Calculated properties

1. amorphous InGaZnO4, O atom (bonded to 1 In, 1 Ga and 2 Zn; 2.76 Å from the defect) at an O vacancy (charge 0; the missing O was bonded to 2 In and 2 Ga; nearest metals In at 1.6 Å, Ga at 2.0 Å, Ga at 2.4 Å, In at 2.6 Å and Zn at 2.9 Å): DFT-r2SCAN (remark: not checked against measurements; a learned potential made the glass; with the core hole its sign may differ) initial-state O 1s binding-energy shift (relative to its element's mean in the defect-free film) 0.04 eV, initial-state O 1s binding-energy shift (relative to the same atom without the defect) 0.22 eV